According to r2SCAN+rVV10, C17H16BrNO (P2_1) has an electron band mass of 4.00 mₑ.
According to r2SCAN, BaHf(BO3)2 (R-3) has an electron band mass of 1.20 mₑ.
According to r2SCAN+rVV10, CsYMnS3 (Cmcm) has an electron band mass of 2.50 mₑ.
According to r2SCAN, TlMg(SO4)2 (R-3) has an electron band mass of 2.10 mₑ.
According to r2SCAN, AgCuF3 (P2_1/c) has an electron band mass of 11.00 mₑ.
According to r2SCAN, Gd6MoO12 (R-3) has an electron band mass of 9.10 mₑ.
At the r2SCAN+rVV10 level, C10H10AgF6N4PS (P2_12_12) shows an electron band mass of 6.70 mₑ.
According to r2SCAN+rVV10, In4S3 (Pnnm) has an electron band mass of 0.23 mₑ.
At the r2SCAN level, CaBiTaO5 (Pbca) shows an electron band mass of 0.77 mₑ.
According to r2SCAN, cesium nitrite (CsNO2) (P3_121) has an electron band mass of 7.10 mₑ.
According to r2SCAN+U, nickel metavanadate (NiV2O6) (C2/c) has an electron band mass of 7.10 mₑ.
At the r2SCAN level, yaroshevskite (Cu9V4O18Cl2) shows an electron band mass of 7.30 mₑ.
At the r2SCAN level, RbGdW2O8 (C2/c) shows an electron band mass of 4.00 mₑ.
According to r2SCAN+rVV10, Rb2AgMgCl5 (Cmc2_1) has an electron band mass of 0.49 mₑ.
According to r2SCAN+rVV10, BaSnS2 (Pm) has an electron band mass of 0.35 mₑ.
According to r2SCAN+U, barysilite (Pb8MnSi6O21) has an electron band mass of 2.00 mₑ.